Computed values

PBE0-D3(BJ)//ωB97X-D3(BJ) gives the gas-phase ligand exchange Ti(CH3)Cl3 + SiH2I2 → TiCl3I + SiH2ICH3 (remark: not checked against measurements) a heat of reaction ΔH at 298 K of -75.0 kJ/mol.
ωB97M-V//ωB97X-D3(BJ) predicts that the gas-phase silylation Cu(iPr-amd) + Si2Cl6 → Cu(SiCl3) + SiCl3N(C(CH3)(NCH(CH3)2))(CH(CH3)2) (iPr-amd: N,N'-diisopropylacetamidinate) (remark: not checked against measurements) has a heat of reaction ΔH at 298 K of -107.0 kJ/mol, a Gibbs free energy of the products relative to the reactants at 100 °C and 1 bar of -103.9 kJ/mol, a Gibbs free energy of the products relative to the reactants at 200 °C and 1 bar of -103.9 kJ/mol, a Gibbs free energy of the products relative to the reactants at 300 °C and 1 bar of -104.1 kJ/mol and a Gibbs free energy of the products relative to the reactants at 400 °C and 1 bar of -104.3 kJ/mol.
PBE0-D3(BJ)//ωB97X-D3(BJ) gives the gas-phase insertion RuF5 + SiCl2 → Ru(SiCl2F)F4 (remark: the same calculation in ωB97M-V missed its lab check on transition metals' reaction enthalpies; a species has a lower, rearranged form) a heat of reaction ΔH at 298 K of -423.2 kJ/mol.
CCSD(T)//ωB97X-D3(BJ) predicts that the protonolysis reaction SiI2(OCH3)2(g) + HI(g) → SiI3OCH3(g) + CH3OH(g) has a heat of reaction ΔH at 298 K of 45.1 kJ/mol.